compound	space group	functional	remark	energy of mixing from SnO2 and TiO2 in the P42/mnm structure [meV/atom]
Ti3SnO8	Immm	MACE-MPA-0+D3(BJ) (machine-learned potential)	doubtful: the cell and its end members may not have kept one structure	24.83